Computed values

At the LDA level, TiSnSe4 [P2/m] shows a DOS within ~0.2 eV of E_F of 0.305 states/eV per atom.
At the LDA level, the (100) facet of RbNiFeAs2 [#119] (thickness t = 3.8 Å) (remark: doubtful) shows a work function Φ of 4.3 eV.
At the PBEsol+D3 level, a sheet of As2Se3 [C2/m] (1 layer) shows an IP of 5.1 eV.
At the PBE+D3(BJ) level, Nb incorporated on the Zr sublattice (next to 6 Te) in Zr2SeTe3 [#156] (dopant: Nb, 12.5%) shows a DOS within ~0.4 eV of E_F of 0.543 states/eV per atom.